DFT results

compound & space group & case & method & result \\
\hline
orthorhombic V$_2$IrRh$_5$ & Amm2, no. 38 & - & DFT-r2SCAN & electronic DOS in a window of about ±0.4 eV centered on the Fermi energy 0.656 states/eV per atom; G$_H$ 150.5 GPa; aggregate Young's modulus Y (VRH) 384.9 GPa; ν$_H$ 0.279; longitudinal sound velocity v$_l$ (polycrystalline) 6.276 km s⁻¹; polycrystalline transverse sound velocity 3.476 km s⁻¹ \\
orthorhombic Ti$_3$SiO & Cmcm, no. 63 & (110) face, 9.0 Å thick & DFT (LDA) & theoretical E$_g$ 0.00 eV \\
RuAl3 & P42/mnm & - & B1WC & strong-absorption onset (α = 10 μm⁻¹) 1.730 eV; reflectance (589 nm) 42.28 %; refractive index n (λ = 589 nm) 4.495; imaginary refractive index (589 nm) 0.980; refractive index n (λ = 193 nm) 1.719; imaginary refractive index (193 nm) 2.851 \\
hexagonal CoPdNi$_2$ & P$\bar{6}$m2, no. 187 & - & DFT-PBEsol & elastic stiffness constant C$_{12}$ 167.8 GPa; elastic stiffness constant C$_{13}$ 140.3 GPa; elastic stiffness constant C$_{33}$ 373.2 GPa; elastic stiffness constant C$_{44}$ 59.74 GPa; largest atomic spin magnetic moment 1.823 μB; ν$_H$ 0.334 \\
trigonal MoMnGaC & P$\bar{3}$m1, no. 164 & (11$\bar{2}$0) face, 4.4 Å thick & DFT-r2SCAN & surface energy σ 2.12 J m-2 \\
monoclinic SrYAuS$_3$ & P2$_1$/m, no. 11 & - & DFT-HSE06 & average bond length from S to its 5 closest atoms 2.835 Å \\
trigonal HfMoCN & P31m, no. 157 & In replacing Mo (3-fold site), 1-in-9 replacement & DFT-PBEsol & energy of substitution 1.81 eV \\
Zr2O & Pnnm & (010) surface, 8.5 Å film & r2SCAN+D3(BJ)-ATM & theoretical E$_g$ 0.00 eV \\
Ti2Ni3Cu & P-3m1 & - & DFT-r2SCAN & cell length a 4.145 Å; cell length c 4.995 Å \\
tetragonal AgIn$_4$ & I4/m, no. 87 & - & DFT-r2SCAN & cell length a 6.990 Å; cell length c 4.900 Å; theoretical density 7.869 g/cm3; average distance from each atom to its closest neighbor 3.034 Å; minimum atomic pair distance r$_{min}$ 3.034 Å \\
Ba2YS3 & C2/m & - & SevenNet-l3i5 (machine-learned potential) & lowest optical phonon frequency at Γ (imaginary shown as negative) 60.78 1/cm \\
Zr4Co5RhNi6 & Fmmm & - & DFT-PBEsol & average bond length from Co to its 12 closest atoms 2.623 Å \\